CsTlInNbTe4 (I222) by PBE0 → computed bandgap energy 2.5 eV